[r2SCAN] Pt1 Se1 Te1 (Cm), (010) face, 5.9 Å thick layer: work function Φ = 5.2 eV